Simulation summary

Q: What does r2SCAN with HSE06 band edges give for Ta on Be's site in wurtzite BeO (P63mc) (remark: an unsure finite-size correction; such peaks were too low in GaN)?
A: The peak emission energy Eem for electron capture at charge +2 (if radiative) is 3.90 eV.

Q: What does PBEsol give for the band of the N-H stretch of hydrogen-bonded NH bonded to two Si (one mode per cell) at the reacting site after the step N-H* + SiH3(NiPr2) → N-SiH3* + HNiPr2 on β-Si3N4(0001) with 6.0 NH2 and 6.0 NH per nm² (1.5 nm² cell) (remark: the product may have lower forms)?
A: The average bond length for the stretching mode is 1.037 Å.